With TASK, we obtain for Pt3Ge2 (Cmcm) (remark: not checked against measurements; the lattice has imaginary phonons at 295 K in one or more functionals) a ballistic conductance per unit area across the (001) plane of 0.518 ×10¹⁵ S/m², a ballistic conductance per unit area across the (100) plane of 0.731 ×10¹⁵ S/m², a ballistic conductance per unit area across the (010) plane of 0.499 ×10¹⁵ S/m², a ballistic conductance per unit area across the (110) plane of 0.712 ×10¹⁵ S/m², a ballistic conductance per unit area across the (101) plane of 0.686 ×10¹⁵ S/m² and a ballistic conductance per unit area across the (011) plane of 0.513 ×10¹⁵ S/m².

With PBEsol, we obtain for LuCu2 (Imma) (remark: not checked against measurements) a ballistic conductance per unit area across the (001) plane of 0.527 ×10¹⁵ S/m², a ballistic conductance per unit area across the (100) plane of 0.749 ×10¹⁵ S/m², a ballistic conductance per unit area across the (010) plane of 0.519 ×10¹⁵ S/m², a ballistic conductance per unit area across the (110) plane of 0.740 ×10¹⁵ S/m², a ballistic conductance per unit area across the (101) plane of 0.706 ×10¹⁵ S/m² and a ballistic conductance per unit area across the (011) plane of 0.526 ×10¹⁵ S/m².

With HSE06, we obtain for YMg2Cu9 (P63/mmc) (r2SCAN structure) a ballistic conductance per unit area across the (0001) plane of 0.680 ×10¹⁵ S/m², a ballistic conductance per unit area across the (10-10) plane of 0.444 ×10¹⁵ S/m², a ballistic conductance per unit area across the (11-20) plane of 0.458 ×10¹⁵ S/m² and a ballistic conductance per unit area across the (10-11) plane of 0.475 ×10¹⁵ S/m².